Compound & Space group & Method & Mean distance from the Ta site to its first shell of neighbours [Å] \\
\hline
Ta$_{3}$NiO$_{8}$ & Cm, no. 8 & r²SCAN & 2.007 \\
TaNi$_{3}$Si$_{2}$ & C2/m, no. 12 & r²SCAN & 2.877 \\
Ta2Se & C2/m & PBEsol & 2.865 \\